When Er<sub>Ga</sub> in monoclinic Ga<sub>2</sub>O<sub>3</sub> (octahedral Ga position, charge q = 0, defect density 1e20 cm⁻³, isotropic average) is calculated with r²SCAN + T-matrix and Boltzmann transport (remark: this method missed its lab check), the thermal conductivity (lattice part, 200 K) is 20.9 W/m·K, the thermal conductivity (lattice part, 400 K) is 10.7 W/m·K and the thermal conductivity (lattice part, 600 K) is 7.33 W/m·K.